First-principles data

Within r2SCAN+rVV10, AlMe3 adsorbed on bare cubic TaN(100), distorted (not dissociated, surface concentration 0.65E14 cm-2) (remark: this method missed its lab check; the thin slab distorts; counts from the monomer, though the vapour can be largely dimers; the surface is metastable, as it has a lower form) is found to have an electronic adsorption energy ΔE_ads, exothermic negative of -2.47 eV.